First-principles data

When the aqueous In(OH)F(H2O)-OIn(OH)2(H2O) + H2O2 reaction (In–O cleaved, etchant O–O bond preserved, In2O3 cluster model) (explicit solvation by 3 further H2O, 1 mol dm⁻³ etchant, mechanism in which the metal first coordinates the new ligand) is calculated with ωB97M-V/SMD//B3LYP-D4 (remark: this method missed its lab check; includes the metal's uptake of water; the metal may hold too few waters; forms with a further bridge, which can be much lower, were left out), the Gibbs energy of the reactant complex relative to the separated reactants (25 °C) is -60.5 kJ/mol, the Gibbs energy of the first transition state relative to the separated reactants (In-O forms, 25 °C) is -37.0 kJ/mol, the Gibbs energy of the intermediate relative to the separated reactants (with the bond whole and a new group other than water on the metal, 25 °C) is -58.8 kJ/mol, the Gibbs energy of the second transition state relative to the separated reactants (In-O breaks, 25 °C) is -15.0 kJ/mol and the Gibbs energy of the product complex relative to the separated reactants (25 °C) is -33.8 kJ/mol. When the aqueous cleavage of the Si-O bond of SiF3-OSi(OH)3 (a cluster model of SiO2) by HF2⁻ (2 further explicit waters, etchant at 1 mol/L, associative path) is calculated with r2SCAN-D4/SMD//B3LYP-D4 (remark: this method missed its lab check), the Gibbs energy of the reactant complex relative to the separated reactants (25 °C) is -7.5 kJ/mol, the Gibbs energy of the first intermediate relative to the separated reactants (adduct, 25 °C) is -35.9 kJ/mol, the Gibbs energy of the second transition state relative to the separated reactants (Si-F forms and H transfer, 25 °C) is -9.6 kJ/mol, the Gibbs energy of the second intermediate relative to the separated reactants (adduct, 25 °C) is -30.3 kJ/mol, the Gibbs energy of the third intermediate relative to the separated reactants (adduct, 25 °C) is -45.2 kJ/mol and the Gibbs energy of the fourth transition state relative to the separated reactants (Si-O breaks, 25 °C) is -28.2 kJ/mol.